LaIrIn4 [Pmma, #51], (001) surface, thickness t = 7.4 Å by r²SCAN → average nearest-neighbor distance 2.877 angstrom, slab thickness between the outermost nuclei 5.376 angstrom, minimum nearest-neighbour distance 2.633 angstrom
MgSc2Ir [P4/mmm, #123], (110) surface, thickness t = 4.4 Å by r²SCAN → average nearest-neighbor distance 2.709 angstrom, slab thickness between the outermost nuclei 2.354 angstrom, minimum nearest-neighbour distance 2.633 angstrom